First-principles data

CuAu-I ordered In0.5Ga0.5As, vacancy on the arsenic sublattice neighboring silicon incorporated on the gallium sublattice, alternating In and Ga (001) planes (real alloy largely random), charge state 0 / r2SCAN (remark: the vacancy's electrons may be shared out unevenly) / average partial charge from Bader analysis of 2 indium atoms 2.7 Å away from the defect center: 0.54 e / average partial charge from Bader analysis of 2 arsenic atoms 3.1 Å away from the defect center: -0.75 e / Bader atomic charge at a single As site (distance to defect centre: 3.2 Å): -0.77 e / Bader atomic charge at a single Ga site (distance to defect centre: 3.7 Å): 0.60 e / average partial charge from Bader analysis of 2 arsenic atoms 4.0 Å away from the defect center: -0.67 e / average partial charge from Bader analysis of 2 gallium atoms 4.3 Å away from the defect center: 0.67 e
zinc-blende InP [F-43m], Be on In's site next to P on In's site, charge +1, atom: In with 4 P at 2.54 to 2.68 Å, 4.2 Å from the defect / r2SCAN / QTAIM atomic charge of In in the ground state: 0.82 e / Bader charge difference Δq of In (defective minus pristine crystal): 0.00 e